First-principles data

| Formula | Symmetry | System | Functional | Remark | Result |
|---|---|---|---|---|---|
| monoclinic HfO2 | P21/c | Al on Hf's site next to N on O's site, charge -1, spin 1/2, on the O site with 3 Hf at a mean 2.08 Å, about C1 symmetry, nucleus: O with 3 Hf at 2.04 to 2.14 Å, 2.81 Å from the atom with the most spin | PBEsol on HSE06 geometries | this charge is never the stable one | isotropic ¹⁷O hyperfine coupling a -10.1 MHz; axial ¹⁷O hyperfine coupling b (A∥ = a + 2b) -6.42 MHz; quadrupole coupling eQVzz/h of ¹⁷O 0.72 MHz; net spin on the atom (in its Voronoi cell) 0.041 electrons |
| α-quartz silica | - | Zr at the Si position, charge -1, spin 1/2, about C2 symmetry, nucleus: O with 2 Si at 1.61 to 1.62 Å, 3.52 Å from the atom with the most spin, mean of 2 alike | HSE06 hybrid DFT | a lower, rearranged state exists | isotropic ¹⁷O hyperfine coupling a -10.4 MHz; axial ¹⁷O hyperfine coupling b (A∥ = a + 2b) -0.58 MHz; quadrupole coupling eQVzz/h of ¹⁷O -5.51 MHz; field-gradient asymmetry η 0.20; net spin on the atom (in its Voronoi cell) 0.016 electrons; net s spin on the atom (in its PAW sphere) 0.001 electrons |
| alpha-Al2O3 | R-3c | Cl on O's site next to a vacancy of Al, charge +1, spin 1/2, about C1 symmetry, nucleus: O with 3 Al at 1.78 to 1.87 Å, 4.3 Å from the atom with the most spin | HSE06 hybrid DFT | the ground state is unsure | isotropic ¹⁷O hyperfine coupling a -6.27 MHz; axial ¹⁷O hyperfine coupling b (A∥ = a + 2b) -4.39 MHz; quadrupole coupling eQVzz/h of ¹⁷O 3.80 MHz; field-gradient asymmetry η 0.48; net spin on the atom (in its Voronoi cell) 0.024 electrons; net s spin on the atom (in its PAW sphere) 0.001 electrons |